Cmmm Nb5B6(010) on I-42d MgGeP2(110) by r²SCAN+rVV10 => smallest cross-interface atomic separation 2.11 Å, interface dipole potential step ΔV -0.77 eV
trigonal La2O2S(0001) with a cubic Cr(111) overlayer by r²SCAN+rVV10 => smallest cross-interface atomic separation 1.89 Å, interface dipole potential step ΔV 0.89 eV
tetragonal BaNb7O9(001)/rhombohedral AgInO2(01-12) interface by r²SCAN+rVV10 with HSE06 band edges (remark: this method failed a lab check: a barrier's change between two metals on one substrate) => n-type Schottky barrier -0.14 eV, p-type Schottky barrier 1.76 eV
germanium replacing silicon at the interface between TiSi(101) and Si(001), 1.69×10¹⁴ per cm² by r²SCAN (remark: an idealized interface; this method failed its lab check) => electron SBH 0.43 eV, valence-band Schottky barrier 0.35 eV
VSi2/Si(111) contact, with Bi segregated at the interface by r²SCAN with HSE06 band edges (remark: this method failed its lab check) => n-type Schottky barrier 0.43 eV, p-type Schottky barrier 0.69 eV
amorphous SiO2/predominantly crystalline HfO2 with an oxide layer of 75% gadolinium and 25% zirconium by r²SCAN (remark: a learned potential made the glass) => threshold-voltage change (ΔV_TH) -0.244 V, increase in stack thickness 2.614 Å, energy relative to the crystalline oxide, normalised per cation -0.064 eV
hydrogen at an interfacial interstitial position in the NiSi(010)/Si(001) contact, 1.69×10¹⁴ per cm² by HSE (remark: another sort of site lies lower; this method puts another site lower; an idealized interface; the same calculation in r2SCAN failed its lab check) => electron SBH 0.54 eV, valence-band Schottky barrier 0.61 eV
orthorhombic Al2TiO5(010) with a cubic Ir(111) overlayer by r²SCAN+rVV10 => smallest cross-interface atomic separation 2.03 Å, interface dipole potential step ΔV 0.07 eV
orthorhombic ZnAs(001) with an orthorhombic CrB4(001) overlayer by r²SCAN+rVV10 => smallest cross-interface atomic separation 2.13 Å, interface dipole potential step ΔV 0.23 eV
I-42d CuAlSe2(110) on P-4m2 AlInP2(112) [zincblende (110)], fit 2 by r²SCAN+rVV10 (remark: not checked against measurements) => valence band offset (CuAlSe2 relative to AlInP2) 0.39 eV, conduction band offset (CuAlSe2 relative to AlInP2) 0.11 eV
orthorhombic ZrSi2(010)/cubic SrTe(100) interface by r²SCAN+rVV10 with HSE06 band edges (remark: this method failed a lab check: a barrier's change between two metals on one substrate) => n-type Schottky barrier 0.37 eV, p-type Schottky barrier 1.83 eV
RuAl(110) on a Sc-terminated ScB2(11−21) substrate by r²SCAN+rVV10 => work of separation (WoS) 2.89 J/m², W_adh (upper limit 2 × metal surface energy) 2.89 J/m², contact angle 86 °, interlayer distance at the interface 1.91 Å